formula, space group, system, method, result
orthorhombic NaAgBaSe₂, "Cmme, No. 67", -, DFT-PBEsol, shear modulus (VRH average) 16.79 GPa; E_Hill 43.94 GPa; VRH Poisson's ratio 0.309; longitudinal wave speed c_L in a polycrystal 3.329 km/s; S-wave velocity of the polycrystalline material 1.752 km/s
orthorhombic Mg₂BeSSe₂, "Imm2, No. 44", -, DFT (r2SCAN), shear modulus (VRH average) 25.05 GPa; E_Hill 66.27 GPa; VRH Poisson's ratio 0.323; longitudinal wave speed c_L in a polycrystal 5.519 km/s; S-wave velocity of the polycrystalline material 2.823 km/s
BaSrSe2O8, P-3m1, on the lattice of BaSrS2O8, SevenNet-0 (machine-learned potential), shear modulus (VRH average) 15.55 GPa; E_Hill 43.46 GPa; elastic stiffness coefficient c11 94.35 GPa; elastic stiffness coefficient c12 61.12 GPa; elastic stiffness coefficient c13 54.44 GPa; elastic stiffness coefficient c33 103.9 GPa
tetragonal SrSb₄O₆Br₂, "I4/mmm, No. 139", -, rVV10, shear modulus (VRH average) 20.32 GPa; E_Hill 53.44 GPa; elastic stiffness coefficient c11 124.7 GPa; elastic stiffness coefficient c12 74.64 GPa; elastic stiffness coefficient c13 24.85 GPa; elastic stiffness coefficient c33 38.65 GPa
TiNbGe2Si2, F222, -, PET-OMat-S (machine-learned potential), shear modulus (VRH average) 100.9 GPa; E_Hill 245.0 GPa; VRH Poisson's ratio 0.214; longitudinal wave speed c_L in a polycrystal 6.714 km/s; S-wave velocity of the polycrystalline material 4.048 km/s; Debye temperature derived from elastic moduli 535.8 K
tetragonal Mn₂LaGeSi, "I4mm, No. 107", -, PET-OMat-S (machine-learned potential), shear modulus (VRH average) 58.96 GPa; E_Hill 148.1 GPa; elastic stiffness coefficient c11 163.8 GPa; elastic stiffness coefficient c12 80.58 GPa; elastic stiffness coefficient c13 75.89 GPa; elastic stiffness coefficient c33 126.6 GPa
monoclinic GaIn₂PAs₂, "Pm, No. 6", -, PET-OMAD-S (machine-learned potential), shear modulus (VRH average) 28.93 GPa; E_Hill 74.75 GPa; VRH Poisson's ratio 0.292; empirical Vickers hardness estimate 4.369 GPa; longitudinal wave speed c_L in a polycrystal 4.342 km/s; S-wave velocity of the polycrystalline material 2.354 km/s
monoclinic In₃WMo₂O₁₂, "C2/m, No. 12", -, SevenNet-l3i5 (machine-learned potential), shear modulus (VRH average) 62.38 GPa; E_Hill 167.0 GPa; VRH Poisson's ratio 0.338; longitudinal wave speed c_L in a polycrystal 6.206 km/s; S-wave velocity of the polycrystalline material 3.067 km/s; Debye temperature derived from elastic moduli 439.5 K